HSE predicts that SiTe3 (Pnma) has a computed least direct gap of 0.76 eV and a computed band gap with spin-orbit coupling of 0.38 eV.
an optimally tuned hybrid with spin-orbit coupling gives orthorhombic zinc germanium nitride a computed band gap of 3.5 eV. In experiments on it, the band gap is 3.3 eV (orthorhombic, direct).